Computed values

1. LiGa2SbO6 (Pmn21): r²SCAN electron effective mass 0.33 mₑ
2. InTeI (Pca21): r²SCAN electron effective mass 0.61 mₑ
3. CuCd2InSe4 (I-42m): r2SCAN+rVV10 electron effective mass 0.06 mₑ
4. AgHg2AsBr2 (I-42d): r2SCAN+rVV10 electron effective mass 0.16 mₑ
5. Sr2HgWO6 (Fm-3m): r²SCAN electron effective mass 2.93 mₑ
6. CdSiTeO6 (P312): r²SCAN electron effective mass 0.34 mₑ
7. LiYS2 (P-3m1): r²SCAN electron effective mass 0.66 mₑ
8. CuFeS2 (I-42d): r²SCAN electron effective mass 1.61 mₑ
9. half-Heusler HfPtSn: r2SCAN+rVV10 electron effective mass 0.75 mₑ
10. LiCuHfSe2S (Cmcm): r²SCAN electron effective mass 0.50 mₑ
11. AgSbS2 (Fd-3m): r2SCAN+rVV10 electron effective mass 0.24 mₑ
12. HgAsO3 (P63/mcm): r2SCAN+rVV10 electron effective mass 0.22 mₑ
13. HfNI (R-3m): r²SCAN electron effective mass 0.93 mₑ
14. AgBr (Cmcm): r2SCAN+rVV10 electron effective mass 0.22 mₑ; vs measured: AgBr (Fm-3m): electron mass 0.29 m_e
15. Bi2IBr (C2/m): r2SCAN+D4 electron effective mass 0.26 mₑ
16. SeS2 (R-3m): r²SCAN electron effective mass 0.17 mₑ
17. CsCd4As2I3 (P42/mmc): r2SCAN+rVV10 electron effective mass 0.16 mₑ
18. Na4Cd2As2O (I4/mmm): r²SCAN electron effective mass 0.11 mₑ
19. AgP8I (Pm): r²SCAN electron effective mass 0.26 mₑ
20. TlSr2NbO6 (R-3): r²SCAN electron effective mass 0.45 mₑ
21. AgScTe2 (P3m1): r²SCAN electron effective mass 0.70 mₑ
22. CdZnSi2Sb4 (I-4): r2SCAN+rVV10 electron effective mass 0.18 mₑ
23. Ga3AlN4 (Pmm2): r²SCAN electron effective mass 0.23 mₑ
24. YH2Br (R-3m): r2SCAN+rVV10 electron effective mass 0.84 mₑ